Computed values

We ran PBEsol ΔSCF on r²SCAN+rVV10 geometries on a surface Ru atom (bonded to H, 6 Al and 4 Ru, and to C and Hf of the adsorbate; 0.2 Å above the adsorbate-free surface's top heavy atom) beside reacted HfCp(NMe2)3 (split into C11H22HfN3 (on Al and Ru) and H (on Ru)) on pristine RuAl(110) (adsorbed at an areal density of 1.00/nm²) (remark: its lab check passed, but had no case like this; other products may be lower) and found that its ΔEB(Ru 3d5/2) relative to the substrate line is 0.65 eV.